Simulation summary

According to GGA-PBE, MgYAuPb (I-4m2) (under -1% of biaxial strain in the (001) plane) has a unit-cell edge length a of 5.061 Å and a lattice parameter c of 7.357 Å.